DFT results

We ran PBE on tetragonal magnesium mercury sulfide (MgHg<sub>2</sub>S<sub>3</sub>) (I-4m2, #119) and found that its CBM effective mass is 0.07 m_e.